Compound; Symmetry; Functional; Theoretical energy band gap [eV]
LiCdSeI; R3m; GW (G0W0@PBE); 2.46